Simulation summary

La2Ag3Al (Fmmm) by DFT (PBEsol) => density of states within about 0.4 eV of the Fermi level 0.738 states/eV per atom
CuRh2Te4 (Fd-3m) by SCAN => density of states within about 0.4 eV of the Fermi level 0.358 states/eV per atom
Ir6Zn3Al2Ga (Cmmm) by r2SCAN meta-GGA => density of states within about 0.4 eV of the Fermi level 0.250 states/eV per atom
TiSn2Pt2Se10 (C2/m), pressurized to 1.5 GPa by r2SCAN+D3(BJ) => density of states within about 0.4 eV of the Fermi level 0.156 states/eV per atom
Ba3FeTa2O9 (P-3m1), -1.5% biaxial strain parallel to (0001) by r2SCAN+rVV10 (remark: doubtful: the run may have ended in a false, metastable or unconverged electronic or spin state) => density of states within about 0.4 eV of the Fermi level 0.166 states/eV per atom, spin polarisation near the Fermi level -99.90 %
La2Y3PdPt (P-1), +0.75% biaxial strain parallel to (001) by N12 => density of states within about 0.4 eV of the Fermi level 1.366 states/eV per atom
CrRu2MgZn (Pmmn), +2.25% biaxial strain parallel to (100) by HSE06 hybrid DFT => density of states within about 0.4 eV of the Fermi level 0.303 states/eV per atom, energy relative to the unstrained cell 7.970 meV/atom, mean in-plane stress, positive in tension 4.237 GPa
Ir2Pd2CoNi3Si4 (Fmm2), +1.5% shear, axes [010] and [100] by HSE06 hybrid DFT => density of states within about 0.4 eV of the Fermi level 0.318 states/eV per atom, energy relative to the unstrained cell 0.934 meV/atom, shear stress 1.650 GPa
Fe3Co2PdNi6 (Pmm2) by WC => density of states within about 0.4 eV of the Fermi level 0.790 states/eV per atom, spin polarisation near the Fermi level -53.76 %, largest spin moment on one atom 2.958 μB
Ge3Si2C (P3m1), pressurized to 2 GPa by WC => density of states within about 0.4 eV of the Fermi level 0.135 states/eV per atom
CoGaGe (Pnma) by vdW-DF-cx => density of states within about 0.4 eV of the Fermi level 0.596 states/eV per atom
SrMnNiGe2 (F222), F222 order by DFT (PBEsol) (remark: doubtful) => density of states within about 0.4 eV of the Fermi level 0.666 states/eV per atom, spin polarisation near the Fermi level 1.51 %, largest spin moment on one atom 2.538 μB, energy relative to the I-4m2 order 7.314 meV/atom